DFT results

optB86b-vdW run on SrRhGe₃ (I4mm, no. 107), neutral vacancy on the Sr sublattice (V_Sr), 25-atom cell finished: average DOS within approximately ±0.4 eV of the Fermi level = 0.473 states/eV per atom
HSE06 run on Pd₃S (Cmcm, no. 63), Te replacing S (Te_S), 12.5% Te finished: average DOS within approximately ±0.4 eV of the Fermi level = 0.288 states/eV per atom
r2SCAN run on K₂NaCrF₆ (Fm3̄m, no. 225), (1 1 0) surface plane, 8.8 Å film finished: maximum site-projected spin moment = 2.540 μ_B
LAK run on Nb₂V₃Ru (Cmmm, no. 65) finished: average DOS within approximately ±0.4 eV of the Fermi level = 0.939 states/eV per atom
PBEsol run on MgBe₂P₂ (P3̄m1, no. 164), neutral vacancy on the Be sublattice (V_Be), 45-atom cell, from the pure elements finished: E_f = 1.9 eV
r²SCAN+rVV10 run on BaCaO₂ (Pnma, no. 62) finished: enthalpy of formation = -3.0 eV atom⁻¹
PBEsol run on Ta₂W₃Si₁₀ (C2/m, no. 12), (0 0 1) surface plane, 10.2 Å film finished: workfunction = 4.2 eV
r2SCAN run on Rb₂CoNi₂S₄ (Fmmm, no. 69), neutral Ni antisite on the Co site (Ni_Co), 36-atom cell finished: net spin magnetic moment per cell = 3 μ_B, maximum site-projected spin moment = 1.069 μ_B